compound	symmetry	case	functional	remark	result	experiment
Ti₃W₃Al₂	R32, #155	-	r2SCAN+SOC	-	density of electronic states g(E) within roughly 0.4 eV on either side of the Fermi level 0.958 states/eV per atom	-
Sc3Zn4Si2	P-62m	(10-10) surface, 5.6 Å film	r²SCAN	-	work function Φ 3.47 eV	-
Y₂CuSe	Cmcm, #63	-	r²SCAN	-	V/N 23.0 Å³ per atom	-
Zn2SnGeAs4	I-4	-	SOGGA11	-	aggregate compressional wave velocity VP 4.373 km/s; transverse sound velocity vt of the polycrystalline aggregate 2.273 km/s; θD^el 262.4 K	-
Sc₂InS	R3m, #160	(112̄0) slab, 3.5 Å film	r²SCAN	-	work function Φ 3.35 eV	-
Ni₂CuIn	I4/mmm, #139	-	GGA-PBEsol	-	V/N 12.8 Å³ per atom	-
zinkosite (anhydrous zinc sulfate)	-	substitutional arsenic on the oxygen site (site 2 of 3), 6.25% As	GGA-PBEsol	-	total magnetization of the cell 1 Bohr magnetons; largest local magnetic moment (spin contribution) 0.375 Bohr magnetons	-
Ba₂HfS₂Se₂	I4/mmm, #139	(100) slab, 12.3 Å film	GGA-PBEsol	-	electron affinity χ 3.75 eV	-
beta-tridymite silicon dioxide	-	-	GGA-PBEsol	doubtful	hole conductivity effective mass (directional harmonic mean) 1.456 mₑ	-
LaSc₂NO₂	P3̄m1, #164	(112̄0) slab, 9.7 Å film	SevenNet-l3i5 (machine-learned potential)	-	γ_surf 1.03 J/m2	-
TiNi₂Al₅	I4/mmm, #139	(100) slab, 9.8 Å film	GGA-PBEsol	-	work function Φ 4.52 eV	-
ordered In₀.₈₇₅Ga₀.₁₂₅Se	R3m, #160	2D form, 2 layers	HISS	doubtful	IP 6.43 eV	-
RhPt₂	I4/mmm, #139	neutral interstitial hydrogen atom, 27-atom cell	r2SCAN+D3(BJ)	-	density of electronic states g(E) within roughly 0.4 eV on either side of the Fermi level 1.465 states/eV per atom	-
Ta₂Au	Fmmm, #69	-	HSE	-	density of electronic states g(E) within roughly 0.2 eV on either side of the Fermi level 0.501 states/eV per atom; average band velocity magnitude at EF 6.149 10⁵ m/s	-
Ni₆AlTe₂	Cm, #8	neutral aluminum interstitial, 36-atom cell, from the pure elements	DFT-LDA	doubtful: it includes the strain energy of another functional's geometry	E_form -0.13 eV	-
SrFeO₆I	P312, #149	-	r²SCAN	not the ground state	heat of formation -1.51 eV per atom	-
HfS₂Cl₂	C2/m, #12	-	DFT-LDA	doubtful	electron effective mass 1.22 mₑ	-
CoNi₃Si₄	Pmc2₁, #26	(110) slab, 8.5 Å film	BLYP	-	density of electronic states g(E) within roughly 0.2 eV on either side of the Fermi level 0.423 states/eV per atom	-
aluminum orthophosphate	Cmcm, #63	substitutional arsenic on the phosphorus site, 1 in 8	HSE	-	calculated largest Eg near the Fermi energy 6.792 eV; calculated HOMO-LUMO gap 6.792 eV	undoped AlPO4 (phase not stated): optical gap = 8.1 eV
Co₅Al₄Ge	P4/mmm, #123	substitutional gold on the cobalt site (site 2 of 3), 1 in 20	r²SCAN	doubtful: it includes the strain energy of another functional's geometry	energy of substitution 0.84 eV	-
TiNbWRu	Pmmm, #47	neutral antisite ruthenium on the tungsten sublattice, 32-atom cell	AM05	-	density of electronic states g(E) within roughly 0.4 eV on either side of the Fermi level 0.575 states/eV per atom	-
CaTi₂IrO₈	Cmmm, #65	neutral missing oxygen atom (next to 2 Ti), 24-atom cell, from the pure elements	r²SCAN	-	E_form 0.74 eV	-
Ca₂ScCu₉	C2/m, #12	(100) slab, 12.2 Å film	MACE-MPA-0 (machine-learned potential)	-	γ_surf 0.90 J/m2	-
pyrite iridium dioxide	-	substitutional arsenic on the oxygen site, 1 in 16	SevenNet-0 (machine-learned potential)	-	energy of substitution 3.90 eV	-